Calculated properties

## Fe3Ir3Ga2 [Pmmm]
r2SCAN results
mean atomic volume: 13.3 Å3/atom

## RaMnH9 [P6_3/mmc]
r2SCAN results
mean atomic volume: 10.0 Å3/atom